{"compound": "bare TiN(100) surface", "system": "(1,3-cyclohexadiene)(p-cymene)ruthenium adsorbed on a full inhibitor layer of bis(dimethylamino)dimethylsilane (bound by SiMe2(NMe2)2 → SiC4H12N* + C2H6N*; 1.1 per nm²), 1.78 nm² surface unit cell", "method": "rev-vdW-DF2//r2SCAN+rVV10", "remark": "not checked against measurements", "E_ads of the molecule (negative = bound) [eV]": -0.70}
{"compound": "bare Ru(0001)", "system": "tricarbonyl(trimethylenemethane)ruthenium adsorbed on a full inhibitor layer of (dimethylamino)dimethyl(3,3,3-trifluoropropyl)silane (bound by SiMe2(C2H4CF3)(NMe2) → SiC7H15NF3* + ½ H2; 1.9 per nm²), less one molecule per cell,, 1.57 nm² cell", "method": "r2SCAN+rVV10", "remark": "not checked against measurements", "E_ads of the molecule (negative = bound) [eV]": -1.28}
{"compound": "unpassivated a-Al2O3 slab without adsorbates", "system": "tricarbonyl(trimethylenemethane)ruthenium adsorbed on a full inhibitor layer of aniline (bound by aniline → C6H6N* + H*; 2.7 per nm²), less one molecule per cell,, 1.11 nm² surface unit cell", "method": "rev-vdW-DF2//r2SCAN+rVV10", "remark": "not checked against measurements; one patch of a glass that a learned potential made", "E_ads of the molecule (negative = bound) [eV]": -0.85}
{"compound": "clean Mo(110)", "system": "MoCl5 adsorbed on a full inhibitor layer of phenylphosphonic acid (bound by PhPO3H2 → PC6H6O3* + ½ H2; 2.0 per nm²), less one molecule per cell,, 1.54 nm² surface unit cell", "method": "r2SCAN+rVV10", "remark": "not checked against measurements", "E_ads of the molecule (negative = bound) [eV]": -7.26}
{"compound": "amorphous HfO2 with 6.7 OH per 100 Å² of surface", "system": "tetrakis(dimethylamido)hafnium adsorbed on a full inhibitor layer of benzotriazole (bound by benzotriazole + OH* → C6H4N3* + H2O; 4.2 per nm²), 1.19 nm² surface unit cell", "method": "optB88-vdW//r2SCAN+rVV10", "remark": "not checked against measurements; one patch of a glass that a learned potential made", "E_ads of the molecule (negative = bound) [eV]": -1.09}
{"compound": "amorphous Si3N4 with 4.3 NH2 and 4.3 NH per nm², carrying the product of N-H* + MoCp2H2 → N-MoH2(C5H5)* + CpH", "system": "H2 adsorbed, 1.16 nm² surface unit cell", "method": "ωB97M-V//r2SCAN+rVV10", "remark": "not checked against measurements; includes a rearrangement of the surface; one patch of a glass that a learned potential made; the slab has a lower form", "E_ads of the molecule (negative = bound) [eV]": -0.14}
{"compound": "clean C54-TiSi2(001) surface", "system": "H2O adsorbed on a full inhibitor layer of pyridine (bound by pyridine → C5H4N* + H*; 3.8 per nm²), 1.57 nm² surface unit cell", "method": "rev-vdW-DF2//r2SCAN+rVV10", "remark": "r2SCAN+rVV10 missed its lab check on layers' densities and losses; the slab has a lower form", "E_ads of the molecule (negative = bound) [eV]": -0.40}
{"compound": "clean W(110)", "system": "HfI4 adsorbed on a full inhibitor layer of aniline (bound by aniline → C6H6N* + ½ H2; 2.7 per nm²), less one molecule per cell,, 1.48 nm² surface unit cell", "method": "rev-vdW-DF2//r2SCAN+rVV10", "remark": "not checked against measurements", "E_ads of the molecule (negative = bound) [eV]": -2.34}